Calculated properties

With DD-PBE0 on HSE06 geometries, we obtain for the $\mathrm{C_{O}}$ defect in wurtzite ZnO (charge 0, spin 1, about C1 symmetry, nucleus: Zn with 3 O at 1.96 to 2.00 Å and 1 C at 2.01 Å, 2.01 Å from the atom with the most spin) (remark: the isotropic part lacks core polarization) an a$_{iso}$(⁶⁷Zn) of 19.1 MHz and a b(⁶⁷Zn) (hyperfine convention A∥ = a + 2b) of 4.79 MHz.